Calculated properties

formula	space group	functional	remark	result
Al$_4$PSb$_3$	Pmm2	LDA	doubtful: it includes the strain energy of another functional's geometry	E$_{form}$ -0.24 eV per atom
GaAlO$_3$	R$\bar{3}$	PBEsol	-	single-crystal elastic constant C33 398.3 GPa; single-crystal elastic constant C44 99.51 GPa